rVV10 run on Ta2CrSe6 (space group C2/m), sheet, 2 layers finished: calculated band gap = 0.00 eV
HSEsol+SOC run on HfZrMoZn (space group F4̄3m), (110) surface plane, thickness t = 9.3 Å finished: calculated band gap = 0.00 eV
DFT (LDA) run on TaMoCo₅Al (space group Amm2) finished: calculated band gap = 0.00 eV
HSEsol run on Sr₃AsSb (space group Pmmn) finished: calculated band gap = 1.38 eV
DFT-r2SCAN run on Na4Al2Sc2Te3Se5 (space group Cm) finished: calculated band gap = 0.76 eV
HISS run on Cs₂CuAuI₆ (space group I4/mmm), (100) surface plane, thickness t = 16.1 Å finished: calculated band gap = 1.88 eV
DFT-HSE06 run on CuGa2Te4 (space group I-42m) finished: calculated band gap = 0.00 eV
rVV10 run on Bi₅SbSe₂Te₇ (space group Cm), two-dimensional crystal, number of layers: 2 finished: calculated band gap = 0.40 eV
optB88-vdW run on Re₂SSe₃ (space group P1̄), two-dimensional crystal, number of layers: 2 finished: calculated band gap = 1.28 eV
DFT-HSE06 run on Ag₂MnCr₂S₆ (space group C2/m), (010) surface plane, thickness t = 5.1 Å finished: calculated band gap = 1.01 eV
rev-vdW-DF2 run on SrMg₄ (space group I4/m), (110) surface plane, thickness t = 5.1 Å finished: calculated band gap = 0.00 eV
HSE12s run on K₂VCl₃F (space group Immm), (010) surface plane, thickness t = 4.9 Å (remark: not the ground state) finished: calculated band gap = 3.76 eV
DFT-HSE06 run on Rb₂CdO₂ (space group Pbcn), (001) surface plane, thickness t = 9.4 Å finished: calculated band gap = 2.37 eV
HISS run on MnSn (space group P6/mmm), (101̄0) surface plane, thickness t = 16.9 Å finished: calculated band gap = 0.00 eV
DFT-HSE06 run on Sc₂FePt (space group P4/mmm), (110) surface plane, thickness t = 9.0 Å finished: calculated band gap = 0.00 eV
DFT-HSE06 run on VWMo₂Si₈ (space group Cmm2), (010) surface plane, thickness t = 3.9 Å finished: calculated band gap = 0.00 eV